Simulation summary

epsilon-InSe, nickel at the indium position (Ni_In) (site 2 of 2), 1 in every 16 substituted by LDA => net spin moment of the cell 1 μB, largest spin moment on one atom 0.681 μB
ScCu2Al3 in P6/mmm by r2SCAN+SOC => density of states within about 0.4 eV of the Fermi level 0.280 states/eV per atom
SrIrZnSn in R3m, Pb substituting for Sn, 1 in 8 by MS1 => density of states within about 0.4 eV of the Fermi level 0.433 states/eV per atom
FrCdI3 in C2/m, (001) surface, 12.2 Å film by HISS+SOC => electron affinity 2.45 eV
C5 Ge2 Si5 in P3m1, #156, gallium at the silicon position (Ga_Si) (site 3 of 5), 1 in every 20 substituted by MACE-MPA-0 (machine-learned potential) => substitution energy -0.39 eV
Ge5 Pb3 Sc4 in Cm, #8 by PBEsol => formation energy -0.42 eV per atom
Ir2 Rh1 in P4/mmm, #123 by HSE06 => density of states within about 0.2 eV of the Fermi level 0.780 states/eV per atom
Cu1 F6 Y1 in R-3, #148, zinc at the copper position (Zn_Cu), 1 in every 4 substituted by r2SCAN+rVV10 (remark: doubtful: it includes the strain energy of another functional's geometry) => substitution energy -0.48 eV
Al5 Ni1 Y1 in P4/mmm, #123 by PET-OMat-S (machine-learned potential) => bulk modulus 88 GPa
Ba1 Ca1 In1 Zn1 in F-43m, #216, zirconium at the calcium position (Zr_Ca), 1 in every 8 substituted by PET-OMat-S (machine-learned potential) => substitution energy 1.26 eV
Ag3VSSe3 in R3m, P substituting for S, 1 in 4 by r2SCAN => lattice constant a 8.502 Å, lattice constant c 10.86 Å, mean distance from the doped site to its 4 nearest neighbours 2.366 Å, change in volume per atom -0.338 %
Nb1 S3 Se5 W3 in Pm, #6, neutral selenium-site vacancy (V_Se) (site 4 of 5), 24-site supercell by vdW-DF2 (remark: doubtful: the average over energy may be far from the value at the Fermi level itself, and can even change the other way) => density of states within about 0.4 eV of the Fermi level 0.201 states/eV per atom
Ta24MoW11 in Cm by LDA => density of states within about 0.4 eV of the Fermi level 0.928 states/eV per atom
Bi1 O6 V1 Zn2 in P-1, #2, arsenic at the oxygen position (As_O) (site 1 of 6), 1 in every 24 substituted by PBEsol => substitution energy 5.99 eV
Ba2 Cu1 O3 in Immm, #71, ruthenium at the copper position (Ru_Cu), 1 in every 5 substituted by r2SCAN+D3(BJ)-ATM (remark: doubtful: it includes the strain energy of another functional's geometry) => substitution energy -0.35 eV
Bi4 In1 Se7 in P-3m1, #164, neutral bismuth-site vacancy (V_Bi) (site 1 of 2), 36-site supercell by r2SCAN+D3(BJ) (remark: doubtful: the average over energy may be far from the value at the Fermi level itself, and can even change the other way) => density of states within about 0.4 eV of the Fermi level 0.093 states/eV per atom